Computed values

When MgSb$_{2}$O$_{6}$ (space group P$\bar{4}$2$_{1}$m) is calculated with SevenNet-0 (machine-learned potential), the lowest Γ-point phonon frequency excluding acoustic modes (imaginary reported as negative) is 97.85 cm^-1.

When K$_{3}$TaSeTe$_{3}$ (space group R3m) is calculated with PBE0, the calculated energy gap is 2.70 eV.